Calculated properties

Ni(CH₂CHCH₂)₂* → Ni(CH₂CHCH₂)* + CH₂CHCH₂* on Ni-precovered, Si-terminated NiSi₂(111) (15.6 Ni/nm²), supercell area of 1.15 nm² by rev-vdW-DF2 (remark: an earlier saddle may be higher) => stretched Ni-C bond length in the TS geometry (bond breaking) 2.80 Å, imaginary frequency of the transition state (magnitude, rigid slab) 30 cm⁻¹, transition-state net Bader charge of the adsorbate -0.33 e, zero-point energy correction to the forward activation energy -0.01 eV